Computed values

ωB97M-V/SMD//B3LYP-D4 predicts that the breaking of the silicon–silicon bond in SiH₃-SiH₃ (a molecular model of silicon) by the OH⁻ ion in water (1 extra explicit H2O, 1 M etchant, associative mechanism) (remark: this method missed its lab check; with so few waters the barrier may be far off) has a maximum Gibbs energy rise from the reactants or any minimum to a later transition state at 25 °C of 35.1 kJ/mol, a log10 of the per-bond transition state theory rate in s⁻¹ at 25 °C in 1 M etchant of 6.6 and an Eyring log(k2/M⁻¹ s⁻¹) per bond at 25 °C and infinite dilution of 6.6.

DLPNO-CCSD(T)/CBS//B3LYP-D4 plus ωB97M-V/SMD solvation gives aqueous-phase Si–Ge bond scission by HF + H₃O⁺ in the SiGe model cluster SiH₃-GeH₃ (3 additional explicit water molecules, 1 M preassociated etchant, alternative associative pathway, not the lowest path found) (remark: this method missed its lab check; ωB97M-V's barriers for Ge and SiGe are far above those from measured etch rates) a maximum Gibbs energy rise from the reactants or any minimum to a later transition state at 25 °C of 130.4 kJ/mol.

LC-ωPBE-D3(BJ)/SMD//B3LYP-D4 predicts that the reaction in which H₂O₂ oxidizes the Si-Si bond of the silicon model cluster Si(SiH₃)(OH)₂-SiH₃ in water (extra explicit H2O: 6, etchant: 1 mol/L, reaction type: multistep oxidation) (remark: this method missed its lab check) has a maximum Gibbs energy rise from the reactants or any minimum to a later transition state at 25 °C of 110.4 kJ/mol and a log10 of the per-bond transition state theory rate in s⁻¹ at 25 °C in 1 M etchant of -6.5.

LC-ωPBE-D3(BJ)/SMD//B3LYP-D4 gives Ge–Ge bond scission in the Ge model cluster Ge(OH)₂F–GeH₃ by F⁻(aq) (with 3 extra explicit water molecules and 1 M etchant, via an associative route) (remark: this method missed its lab check; B3LYP-D4 and ωB97M-V disagree, so the saddle may be misplaced; a lower path may exist; ωB97M-V's barriers for Ge and SiGe are far above those from measured etch rates) a maximum Gibbs energy rise from the reactants or any minimum to a later transition state at 25 °C of 164.6 kJ/mol and a log10 of the per-bond transition state theory rate in s⁻¹ at 25 °C in 1 M etchant of -16.0.

r²SCAN-D4/SMD//B3LYP-D4 gives the aqueous oxidation of the Ge-Si bond of Ge(SiH3)3-SiH3 (a cluster model of SiGe) by H2O2 with NH3 (3 further explicit waters, etchant at 1 mol/L, its parts already together, multistep oxidation) (remark: this method missed its lab check; ωB97M-V's barriers for Ge and SiGe are far above those from measured etch rates) a maximum Gibbs energy rise from the reactants or any minimum to a later transition state at 25 °C of 57.4 kJ/mol and a log10 of the pseudo-first-order Eyring rate constant per bond in s⁻¹ at 25 °C and 1 mol/L preassociated etchant of 2.7.

r²SCAN-D4/SMD//B3LYP-D4 predicts that the SiF₃-NHSiH₃ + HF reaction in water (Si–N bond breaking, silicon nitride cluster model) (1 extra explicit H2O, 1 M etchant, associative mechanism) (remark: this method missed its lab check; rough, as its top isn't a saddle; ωB97M-V's Si-N barriers are far below those from measured etch rates) has a maximum Gibbs energy rise from the reactants or any minimum to a later transition state at 25 °C of 48.6 kJ/mol and a log10 of the per-bond transition state theory rate in s⁻¹ at 25 °C in 1 M etchant of 4.3.

ωB97M-V/SMD//B3LYP-D4 gives Zn-O bond cleavage in Zn(OH)(H₂O)₂-OGa(OH)₂(H₂O) (a cluster model for In, Ga, Zn or Sn oxides such as IGZO or ITO) by HF₂⁻ in aqueous solution (3 additional explicit water molecules, 1 M etchant, alternative to the lowest pathway found, incoming group binds to the metal first) (remark: this method missed its lab check; the metal has fewer neighbors than in many solids, so may react far more easily than its film; the metal may hold too few waters; ωB97M-V's barriers on metals are below measured ones; forms with a further bridge, which can be much lower, were left out) a maximum Gibbs energy rise from the reactants or any minimum to a later transition state at 25 °C of 37.3 kJ/mol.

LC-ωPBE-D3(BJ)/SMD//B3LYP-D4 gives Si–H bond scission by OH⁻(aq) in the SiGe model cluster SiH(GeH₃)(OH)–H (with 3 extra explicit water molecules and 1 M etchant, via an associative route) (remark: this method missed its lab check) a maximum Gibbs energy rise from the reactants or any minimum to a later transition state at 25 °C of 59.1 kJ/mol and a log10 of the per-bond transition state theory rate in s⁻¹ at 25 °C in 1 M etchant of 2.4.

LC-ωPBE-D3(BJ)/SMD//B3LYP-D4 predicts that breaking of the Si-O bond in SiF₃-OAl(OH)₃⁻ by HF₂⁻ in aqueous solution, with the anion as a cluster model of a silicate of Al (with 3 extra explicit water molecules and 1 M etchant, via an associative route) (remark: this method missed its lab check; continuum solvation is poor at so high a charge; another path, with a much lower barrier, may be taken instead; the metal has fewer neighbors than in many solids, so may react far more easily than its film; the metal may hold too few waters; forms with a further bridge, which can be much lower, were left out) has a maximum Gibbs energy rise from the reactants or any minimum to a later transition state at 25 °C of 41.1 kJ/mol and a log10 of the per-bond transition state theory rate in s⁻¹ at 25 °C in 1 M etchant of 5.6.

DLPNO-CCSD(T)/CBS//B3LYP-D4 plus ωB97M-V/SMD solvation predicts that the aqueous cleavage of the Si-H bond of Si(SiH3)F2-H (a cluster model of silicon) by NH2O⁻ (3 further explicit waters, etchant at 1 mol/L, associative path) (remark: this method missed its lab check) has a Gibbs free energy barrier at 25 °C (largest rise from the reactants or any preceding minimum, including off-path minima) of 67.7 kJ/mol and a log10 of the per-bond transition state theory rate in s⁻¹ at 25 °C in 1 M etchant of 0.9.

ωB97M-V/C-PCM//B3LYP-D4 gives the aqueous cleavage of the Si-O bond of SiF-O at a corner of the cube Si8O12, whose other corners bear H (a cluster model of SiO2) by H3PO4 (3 further explicit waters, etchant at 1 mol/L, associative path) (remark: this method missed its lab check) a maximum Gibbs energy rise from the reactants or any minimum to a later transition state at 25 °C of 79.9 kJ/mol and a log10 of the per-bond transition state theory rate in s⁻¹ at 25 °C in 1 M etchant of -1.2.

r²SCAN-D4/SMD//B3LYP-D4 gives the attack of aqueous F⁻, accompanied by NH₄⁺, on SiO₂ (modeled by the Si(OSiH₃)₂(OH)-OH cluster) with rupture of the Si–O bond (3 additional explicit water molecules, 1 M preassociated etchant, alternative associative pathway, not the lowest path found) (remark: this method missed its lab check) a maximum Gibbs energy rise from the reactants or any minimum to a later transition state at 25 °C of 65.7 kJ/mol.

r²SCAN-D4/SMD//B3LYP-D4 predicts that the reaction in which H₂O₂ oxidizes the Si-Si bond of the silicon model cluster Si(SiH₃)F₂-SiH₃ in water (no further explicit waters, etchant at 1 mol/L, one-step oxidation) (remark: this method missed its lab check; a closed shell was kept, though an open one is lower) has a maximum Gibbs energy rise from the reactants or any minimum to a later transition state at 25 °C of 64.9 kJ/mol and a log10 of the per-bond transition state theory rate in s⁻¹ at 25 °C in 1 M etchant of 1.4.

ωB97M-V/C-PCM//B3LYP-D4 gives the aqueous oxidation of the Ge-Ge bond of GeH(GeH3)(OH)-GeH3 (a cluster model of germanium) by H2SO5 (3 further explicit waters, etchant at 1 mol/L, its parts already together, an alternative to the lowest path found, one-step oxidation) (remark: this method missed its lab check; probably too high, as this functional overestimates saddles with a long O-O bond; ωB97M-V's barriers for Ge and SiGe are far above those from measured etch rates) a maximum Gibbs energy rise from the reactants or any minimum to a later transition state at 25 °C of 115.6 kJ/mol.

PBE0-D3(BJ)/SMD//B3LYP-D4 gives the aqueous cleavage of the Si-O bond of Si(OH)3-OAs(OH)2 (a cluster model of arsenic-doped oxide) by two HF (3 further explicit waters, etchant at 1 mol/L, its parts already together, associative path) (remark: this method missed its lab check) a maximum Gibbs energy rise from the reactants or any minimum to a later transition state at 25 °C of 55.9 kJ/mol and a log10 of the pseudo-first-order Eyring rate constant per bond in s⁻¹ at 25 °C and 1 mol/L preassociated etchant of 3.0.

PBE0-D3(BJ)/SMD//B3LYP-D4 gives the cleavage of the Sn–O bond by HF in water for the Sn(OH)₃-OSn(OH)₃ cluster model of SnO₂ (with 6 extra explicit water molecules and 1 M etchant, route where the new group first attaches to the metal) (remark: this method missed its lab check; the vibrations don't confirm a saddle; the metal has fewer neighbors than in many solids, so may react far more easily than its film; the metal may hold too few waters; ωB97M-V's barriers on metals are below measured ones; forms with a further bridge, which can be much lower, were left out) a maximum Gibbs energy rise from the reactants or any minimum to a later transition state at 25 °C of 48.8 kJ/mol and a log10 of the per-bond transition state theory rate in s⁻¹ at 25 °C in 1 M etchant of 4.2.

PBE0-D3(BJ)/SMD//B3LYP-D4 predicts that the aqueous oxidation of the In-As bond of In(OH)2(H2O)-AsH2 (a cluster model of InAs) by HO2⁻ (3 further explicit waters, etchant at 1 mol/L, a second alternative to the lowest path found, multistep oxidation) (remark: this method missed its lab check; the metal has fewer neighbors than in many solids, so may react far more easily than its film; the metal may hold too few waters; ωB97M-V's barriers on metals are below measured ones) has a maximum Gibbs energy rise from the reactants or any minimum to a later transition state at 25 °C of 112.5 kJ/mol.

PBE0-D3(BJ)/SMD//B3LYP-D4 gives the aqueous cleavage of the Si-O bond of the silicon oxynitride cluster model Si(NH₂)₂(OH)-OSiH₃ by HF₂⁻ with NH₄⁺ (associative route in 1 M pre-associated etchant with 3 extra explicit solvent waters) (remark: this method missed its lab check; probably overstates the barrier, as another protonated group would leave first) a maximum Gibbs energy rise from the reactants or any minimum to a later transition state at 25 °C of 81.0 kJ/mol and a log10 of the pseudo-first-order Eyring rate constant per bond in s⁻¹ at 25 °C and 1 mol/L preassociated etchant of -1.4.

ωB97M-V/SMD//B3LYP-D4 predicts that the Si-O hydrolysis step in acidic wet etching of SiO₂ (modeled by the Si(OSiH₃)(OH)₂-OSiH₃ cluster) with aqueous H₃O⁺ (no added explicit water, 1 mol L⁻¹ etchant, associative reaction path) (remark: this method missed its lab check; with so few waters the barrier may be far off) has a maximum Gibbs energy rise from the reactants or any minimum to a later transition state at 25 °C of 74.5 kJ/mol, a log10 of the per-bond transition state theory rate in s⁻¹ at 25 °C in 1 M etchant of -0.3 and an Eyring log(k2/M⁻¹ s⁻¹) per bond at 25 °C and infinite dilution of -0.3.

LC-ωPBE-D3(BJ)/SMD//B3LYP-D4 predicts that the cleavage of the Nb–O bond by HF in water for the NbO(OH)₂-ONbO(OH)₂ cluster model of Nb₂O₅ (with 3 extra explicit water molecules and 1 M etchant, route where the new group first attaches to the metal) (remark: this method missed its lab check; the metal has fewer neighbors than in many solids, so may react far more easily than its film; the metal may hold too few waters; ωB97M-V's barriers on metals are below measured ones; forms with a further bridge, which can be much lower, were left out) has a maximum Gibbs energy rise from the reactants or any minimum to a later transition state at 25 °C of 33.5 kJ/mol and a log10 of the per-bond transition state theory rate in s⁻¹ at 25 °C in 1 M etchant of 6.9.

PBE0-D3(BJ)/SMD//B3LYP-D4 gives aqueous Hf-O scission with H₂O₂ as the etching species (no O-O cleavage, Hf(OH)F₂-OHf(OH)₃ cluster for HfO₂) (3 additional explicit water molecules, 1 M etchant, alternative to the lowest pathway found, incoming group binds to the metal first) (remark: this method missed its lab check; the metal has fewer neighbors than in many solids, so may react far more easily than its film; the metal may hold too few waters; ωB97M-V's barriers on metals are below measured ones; forms with a further bridge, which can be much lower, were left out) a maximum Gibbs energy rise from the reactants or any minimum to a later transition state at 25 °C of 59.9 kJ/mol.

PBE0-D3(BJ)/SMD//B3LYP-D4 gives the aqueous cleavage of the In-O bond of [In(OH)3-OSi(OH)3]⁻ (a cluster model of a silicate of In) by HF with H3O⁺ (pathway with the new ligand coordinating to the metal first, 3 additional explicit waters, preformed etchant complex at 1 mol/L) (remark: this method missed its lab check; the metal has fewer neighbors than in many solids, so may react far more easily than its film; the metal may hold too few waters; ωB97M-V's barriers on metals are below measured ones; forms with a further bridge, which can be much lower, were left out) a maximum Gibbs energy rise from the reactants or any minimum to a later transition state at 25 °C of 34.0 kJ/mol and a log10 of the pseudo-first-order Eyring rate constant per bond in s⁻¹ at 25 °C and 1 mol/L preassociated etchant of 6.8.

ωB97M-V/C-PCM//B3LYP-D4 predicts that the aqueous cleavage of the Si-O bond of Si(OH)3-OPO(OH)2 (a cluster model of phosphosilicate glass) by F⁻ with NH4⁺ (associative route in 1 M pre-associated etchant with 3 extra explicit solvent waters) (remark: this method missed its lab check) has a maximum Gibbs energy rise from the reactants or any minimum to a later transition state at 25 °C of 32.8 kJ/mol and a log10 of the pseudo-first-order Eyring rate constant per bond in s⁻¹ at 25 °C and 1 mol/L preassociated etchant of 7.0.

r²SCAN-D4/SMD//B3LYP-D4 predicts that Si–N bond cleavage by aqueous HF₂⁻ in the silicon nitride cluster model Si(NH₂)₂(OH)-NHSiH₃ (with 4 extra explicit water molecules and 1 M etchant, via an associative route) (remark: this method missed its lab check; probably overstates the barrier, as another protonated group would leave first; ωB97M-V's Si-N barriers are far below those from measured etch rates) has a maximum Gibbs energy rise from the reactants or any minimum to a later transition state at 25 °C of 61.6 kJ/mol and a log10 of the per-bond transition state theory rate in s⁻¹ at 25 °C in 1 M etchant of 2.0.